Calculated properties

FO4VZr in C2/m, neutral fluorine vacancy, periodic cell with 28 atoms / r2SCAN / calculated widest band gap in the vicinity of the Fermi level: 2.945 eV / calculated HOMO-LUMO energy gap ΔEHL: 0.062 eV
hexagonal H3Lu, neutral oxygen in an interstitial position, periodic cell with 24 atoms / HSE06 / calculated widest band gap in the vicinity of the Fermi level: 1.681 eV / calculated HOMO-LUMO energy gap ΔEHL: 1.681 eV
Cl2H4O2V in C2/m / PBEsol (remark: not the ground state) / lattice parameter b: 8.595 Å / lattice constant c: 3.595 Å / density: 2.391 g/cm³ / average nearest-neighbor distance: 1.369 Å / cell angle beta (conventional cell): 100.9 degrees / mean interatomic distance between chlorine and its 2 nearest neighbouring atoms: 2.147 Å
Sc6As2Te3Se in P-1, I substituting for Te (site 1 of 2), 1 in 9 / PBEsol / ΔE_sub: 0.60 eV
IrNiSi in F-43m / r2SCAN / cell parameter a: 5.443 Å
IrPt3 in Pm-3m, neutral Ir-on-Pt antisite, 32-atom cell / PBEsol / density of electronic states g(E) within roughly 0.4 eV on either side of the Fermi level: 1.385 states/eV per atom
Fe2NiPt2V in I4mm / r2SCAN (remark: doubtful: it includes the strain energy of another functional's geometry) / mixing energy relative to VFe2Pt3 and VFe2Ni3 in the P4/mmm structure: -8.292 meV per atom
Si3Zr5 in Fmmm / PBEsol / density of electronic states g(E) within roughly 0.4 eV on either side of the Fermi level: 0.921 states/eV per atom
BInNiRh2 in P4/mmm, neutral indium vacancy, periodic cell with 30 atoms / r2SCAN / density of electronic states g(E) within roughly 0.4 eV on either side of the Fermi level: 0.679 states/eV per atom
MoO5Zr in C2/c / HSE06 (remark: doubtful: it relaxed to a cell whose proportions differ from the given one's by over 8%) / V/N: 17.4 Å³/atom
Mg2PtSn (0001) in P63/mmc, t_film = 16.9 Å / r2SCAN / average nearest-neighbor distance: 2.715 Å / film thickness (nucleus to nucleus): 15.44 Å / minimum interatomic distance: 2.665 Å
Rh5Sc4Zr (110) in P4/mmm, t_film = 9.1 Å / r2SCAN+D3(BJ) / γ_surf: 2.09 J m-2
Ca6Sn2O in Fm-3m / TASK / electron effective mass: 0.19 m0
Fe5PdPt in Cm / PBEsol / V/N: 12.5 Å³/atom
cubic O7V2Zr in Pa-3, platinum substituting for zirconium, site fraction 1/4 / HSEsol / calculated widest band gap in the vicinity of the Fermi level: 3.282 eV / calculated HOMO-LUMO energy gap ΔEHL: 3.282 eV [measured: undoped O7V2Zr (Pa-3): optical gap 2.05 eV (ceramic, 298 K, UV-vis absorption)]
Ba2LaO6Ta in C2/m, indium substituting for tantalum, site fraction 1/4 / r2SCANh (remark: doubtful: a hybrid seldom loses a moment, so this one has probably kept a false state from its start) / calculated widest band gap in the vicinity of the Fermi level: 4.432 eV / calculated HOMO-LUMO energy gap ΔEHL: 0.000 eV / total magnetic moment per cell: 0.000 μB / maximum atom-resolved spin moment: 0.078 μB
NbO6ScSr2 in C2/m, neutral strontium vacancy, periodic cell with 30 atoms / r2SCAN+rVV10 / total magnetic moment per cell: 2 μB / maximum atom-resolved spin moment: 0.370 μB
IrTaZn2 in F-43m / PET-MAD-S 1.6+D3(BJ) (machine-learned potential) / lowest zone-centre optic mode frequency (negative when imaginary): 123.2 cm⁻¹
PPdSc in P31m, platinum substituting for palladium, site fraction 1/9 / PBEsol / ΔE_sub: -0.01 eV
CoAgCu2 in R3m, (11-20) surface, 6.5 Å film / EAM (force field) / γ_surf: 1.46 J m-2
AsCd8Mg8S4Te11 in C2 / r2SCAN+D3(BJ)-ATM / maximum atom-resolved spin moment: 0.421 μB
Sc6ZnSe5 in C2/m, (010) surface, 11.4 Å film / HISS (remark: doubtful: it includes the strain energy of another functional's geometry) / γ_surf: 0.89 J m-2
As2Cs5Cu in R-3m / PBEsol / elastic stiffness c13: 5.00 GPa / elastic stiffness c33: 42.40 GPa / elastic stiffness c44: 4.06 GPa / Voigt-Reuss-Hill Poisson ratio ν_VRH: 0.332 / longitudinal acoustic velocity (polycrystalline average): 2.270 km s⁻¹ / polycrystalline transverse sound velocity: 1.139 km s⁻¹
Nb5Si3 in Fmmm, magnesium substituting for niobium (11-fold site), site fraction 1/20 / r2SCAN / density of electronic states g(E) within roughly 0.4 eV on either side of the Fermi level: 0.360 states/eV per atom